At the r2SCAN on r2SCAN+rVV10 geometries level, a surface Ge atom (bonded to 3 Ge, and to N of the adsorbate; 0.6 Å below the adsorbate-free surface's top heavy atom) beside the adsorbed product of the step SiH(NMe2)3 → SiH(NMe2)2* + NMe2* on bare Ge(100) in the p(2×2) buckled-dimer reconstruction (adsorbed at a surface density of 0.78 × 10¹⁴ per cm²) (remark: the product may have lower forms) shows a Bader charge of Ge (ground state) of 0.27 e and a Bader charge of Ge (with the core hole, counting its charge) of 0.04 e.